| formula | symmetry | theory | HSE06 Fermi surface complexity factor for electrons | effective mass m* of electrons along the axis of smallest mass from the HSE06 hybrid functional [mₑ] | effective mass m* of electrons along the axis of largest mass from the HSE06 hybrid functional [mₑ] | HSE06 minimum direct CB1–CB2 splitting near the CBM [eV] | assured electron Fermi-surface complexity factor N_v*K* at the HSE06 level | assured DOS mass m_d* for electrons from HSE06 [mₑ] |
|---|---|---|---|---|---|---|---|---|
| tellurium trioxide | #136 | HSE06 | 1 | 0.36 | 0.38 | 1.5 | 1 | 0.36 |